DFT (r2SCAN) gives tetragonal Pt2AgGa2 (P4/mbm) an electronic density of states N(E_F) with SO coupling of 0.21 per eV per atom.